Simulation summary

crystal, symmetry, functional, real part ε_1 of the complex permittivity for 633 nm light, imaginary permittivity ε″ at 633 nm
Ni3C, P6322, r2SCAN, 0.30, 12
Zr₁₀Al₃Sb₃, "P6̄2m, hexagonal", r2SCAN, 3.1, 22
CaY3Pt4, Pm, r2SCAN, 1.5, 16
Ti₂GeSi₃, "C222₁, orthorhombic", r2SCAN, 7.1, 21
AuZn₂, "I4/mmm, tetragonal", r2SCAN, -21, 9.8
GeSi2P4, P-42m, r2SCAN, 15, 4.0
Sr3Pd7Si2, R-3m, r2SCAN, -3.3, 15
Mg₂Pt₅ZnB₂, "P4/mbm, tetragonal", r2SCAN, -2.7, 18
La₂Ru₂Zn, "C2/c, monoclinic", r2SCAN, 4.6, 24
ThRu₂Si₂, "I4/mmm, tetragonal", r2SCAN, 10, 15
TiTaPd₄, "P4/mmm, tetragonal", r2SCAN, 18, 17
CaNi₂Ga₅, "Immm, orthorhombic", r2SCAN, -7.1, 21
CaY₄S₄, "C2/m, monoclinic", r2SCAN, -5.5, 8.0
Ce₂CoRu₃, "R3̄m, rhombohedral", r2SCAN, -6.7, 36
LaMnSi, "P4/nmm, tetragonal", r2SCAN, 7.2, 19
CrRh₂Ir, "P4/mmm, tetragonal", r2SCAN, -20, 32